Calculated properties

formula	symmetry	case	theory	Debye temperature Θ_D from the average sound velocity [K]
PbZn2O3	Immm	on the lattice of BaZn2O3	PBEsol	308.8
Mg2Pb2P3As	C2	at the lattice parameters of Mg2Sn2P3As	r²SCAN	240.7
BaSrPb	P4/nmm	-	r²SCAN	143.7
Cs2PtBi2	Cmcm	-	PBEsol	89.40